With r2SCAN+D3(BJ), we obtain for InGa3Al2As6 [Pm] (remark: doubtful: it includes the strain energy of another functional's geometry) a formation energy of -0.5 eV atom⁻¹.
With PET-OMAD-S (machine-learned potential), we obtain for PtPdSi2 [P21/m] a formation energy of -0.7 eV atom⁻¹.